Computed values

[DFT-r2SCAN] amorphous In2O3, In atom (bonded to 5 O at 2.10 to 2.22 Å), defect-free, quenched sample 7 (remark: such values missed their lab check, which had only other elements; a learned potential made the glass): quadrupole coupling C_Q of ¹¹⁵In = -155 MHz, field-gradient asymmetry η = 0.48
[DFT-r2SCAN] non-crystalline In-Zn oxide of metal composition In:Zn = 2:1, In atom (bonded to 5 O; 3.92 Å from the defect) at an O vacancy (charge +2; the missing O was bonded to 3 In; nearest metals In at 2.0 Å, In at 2.0 Å, In at 2.2 Å, In at 3.4 Å and In at 3.4 Å) (remark: such values missed their lab check, which had only other elements; a learned potential made the glass): quadrupole coupling C_Q of ¹¹⁵In = 209 MHz, field-gradient asymmetry η = 0.83
[DFT-r2SCAN] amorphous In-Ga-Zn-O (In:Ga:Zn = 3:1:2), In atom (bonded to 6 O; 2.76 Å from the defect) at interstitial H (charge -1; as H on metal; nearest metals In at 1.8 Å, Zn at 2.0 Å, Ga at 2.7 Å, In at 2.8 Å and Zn at 2.9 Å) (remark: such values missed their lab check, which had only other elements; a learned potential made the glass; usually not the lowest form at this charge; includes a lasting rearrangement of the glass): quadrupole coupling C_Q of ¹¹⁵In = 276 MHz, field-gradient asymmetry η = 0.59
[LAK on r²SCAN geometries] non-crystalline In-Ga oxide of metal composition In:Ga = 3:1, In atom (bonded to 6 O; 3.22 Å from the defect) at an O vacancy (charge +2; the missing O was bonded to 2 In and 1 Ga; nearest metals Ga at 2.0 Å, In at 2.5 Å, In at 3.0 Å, In at 3.2 Å and Ga at 3.4 Å) (remark: such values missed their lab check, which had only other elements; a learned potential made the glass; includes a lasting rearrangement of the glass): quadrupole coupling C_Q of ¹¹⁵In = -168 MHz
[LAK on r²SCAN geometries] non-crystalline In-Ga oxide of metal composition In:Ga = 2:1, In atom (bonded to 6 O; 3.18 Å from the defect) at interstitial H (charge +1; as a hydroxyl; nearest metals In at 2.3 Å, Ga at 2.4 Å, Ga at 2.7 Å, In at 3.0 Å and In at 3.2 Å) (remark: such values missed their lab check, which had only other elements; a learned potential made the glass): quadrupole coupling C_Q of ¹¹⁵In = 210 MHz
[DFT-r2SCAN] amorphous In-Ga-Zn-O (In:Ga:Zn = 5:1:6), In atom (bonded to 5 O at 2.08 to 2.19 Å) (the lower in coupling of 2 such), defect-free, quenched sample 6 (remark: such values missed their lab check, which had only other elements; a learned potential made the glass): quadrupole coupling C_Q of ¹¹⁵In = 43 MHz, field-gradient asymmetry η = 0.57
[HSE06 on r²SCAN geometries] amorphous In-Ga-Zn oxide (In:Ga:Zn = 2:3:1), In atom (with a share of the trapped electrons; neighbours O at 2.19, 2.20, 2.26, 2.28 and 2.44 Å; nearest metal Ga at 3.07 Å; 1.91 Å from the defect) at an O vacancy (charge 0; the missing O was bonded to 2 In and 2 Ga; nearest metals Ga at 1.7 Å, In at 1.9 Å, Ga at 2.6 Å, In at 2.7 Å and Ga at 3.6 Å) (remark: such values missed their lab check, which had only other elements; a learned potential made the glass): quadrupole coupling C_Q of ¹¹⁵In = 156 MHz, field-gradient asymmetry η = 0.37
[LAK on r²SCAN geometries] amorphous In-Ga-Zn-O (In:Ga:Zn = 10:1:1), In atom (bonded to 5 O and 1 H; to 5 O without the defect; 2.07 Å from the defect) at an O vacancy with one H 2.5 Å away (charge -1; as H on metal; the missing O was bonded to 2 In and 1 Ga; the metals nearest to the vacant site are In at 1.4 Å, Ga at 1.6 Å, In at 2.2 Å, In at 3.2 Å and In at 3.5 Å) (remark: such values missed their lab check, which had only other elements; a learned potential made the glass; metals trap two of the electrons, and in HSE06 such forms are almost never as stable as charge +1): quadrupole coupling C_Q of ¹¹⁵In = -201 MHz
[DFT-r2SCAN] non-crystalline In-Zn oxide of metal composition In:Zn = 1:2, In atom (bonded to 5 O; 3.35 Å from the defect) at an O vacancy holding one H (charge -1; as H on metal; the missing O was bonded to 5 Zn; nearest metals Zn at 1.8 Å, Zn at 1.9 Å, Zn at 2.1 Å, Zn at 2.2 Å and Zn at 2.3 Å) (remark: such values missed their lab check, which had only other elements; a learned potential made the glass; it may ionize in a larger cell; metals trap two of the electrons, and in HSE06 such forms are almost never as stable as charge +1): quadrupole coupling C_Q of ¹¹⁵In = -160 MHz, field-gradient asymmetry η = 0.63
[DFT-r2SCAN] amorphous In-Ga-Zn-O (In:Ga:Zn = 2:1:3), In atom (bonded to 4 O; to 5 O without the defect; 2.39 Å from the defect) at an O vacancy (charge +2; the missing O was bonded to 3 In and 1 Zn; nearest metals Zn at 2.1 Å, In at 2.2 Å, In at 2.4 Å, In at 2.6 Å and In at 3.5 Å) (remark: such values missed their lab check, which had only other elements; a learned potential made the glass; includes a lasting rearrangement of the glass): quadrupole coupling C_Q of ¹¹⁵In = 214 MHz, field-gradient asymmetry η = 0.45
[DFT-r2SCAN] amorphous In-Ga-Zn-O (In:Ga:Zn = 3:1:1), In atom (bonded to 6 O; 3.95 Å from the defect) at an O vacancy with one H 2.7 Å away (charge -1; as H on metal; the missing O was bonded to 2 In and 1 Ga; the metals nearest to the vacant site are In at 1.5 Å, Ga at 1.7 Å, In at 2.9 Å, Zn at 3.2 Å and In at 3.3 Å) (remark: such values missed their lab check, which had only other elements; a learned potential made the glass; metals trap two of the electrons, and in HSE06 such forms are almost never as stable as charge +1; includes a lasting rearrangement of the glass): quadrupole coupling C_Q of ¹¹⁵In = 148 MHz, field-gradient asymmetry η = 0.28
[LAK on r²SCAN geometries] non-crystalline In-Zn oxide of metal composition In:Zn = 5:1, In atom (bonded to 6 O; 2.92 Å from the defect) at interstitial H (charge +1; as a hydroxyl; nearest metals In at 2.6 Å, In at 2.7 Å, In at 2.8 Å, In at 2.9 Å and In at 3.1 Å) (remark: such values missed their lab check, which had only other elements; a learned potential made the glass): quadrupole coupling C_Q of ¹¹⁵In = -111 MHz